Computed values

compound, symmetry, theory, 450 nm reflectance [%], 550 nm reflectance [%], 633 nm reflectance [%], 650 nm reflectance [%]
Mn2CrGa, #123, r²SCAN, 42, 45, 52, 52